Computed values

Formula	Space group	Case	Functional	Remark	Result
θ-Al₂O₃	C2/m	vacancy–H defect pair (v_Al–Hᵢ)	r2SCAN meta-GGA	v_Al–H_i(-4) may not be converged; v_Al(-3) may not be converged	binding energy E_b (positive = bound) for (v_Al-Hᵢ) (q = -4) formed from v_Al (q = -3) + Hᵢ (q = -1) -0.78 eV
As₇Re₃	Im3̄m	In as a dilute alloying solute	r2SCAN meta-GGA	it replaces As	solution energy E_sol at solute saturation 0.01 eV; relaxation volume ΔV_rel 1.8 Å³ per solute atom
AlN	-	Zn migration by the vacancy mechanism, wurtzite, on Al's site, paired with a vacancy of Al, charge -4	CCSD(T) embedded in RPA+	The guest and the vacancy have formal charges of one sign, so they may repel, and be kept together only by the definition; this method missed its lab check	hopping barrier within the (0 0 1) plane 2.37 eV
AgP₂S₆Sc	P3̄1c	neutral missing P atom (v_P), phosphorus-rich environment	r²SCAN+rVV10	-	formation energy before geometry optimization 6.38 eV; change in net magnetisation 1 Bohr magnetons